With DFT-r2SCAN, we obtain for Zn4Au (space group I4/m) an average Bader charge of Au of -0.92 e and an average Bader charge of Zn of 0.23 e.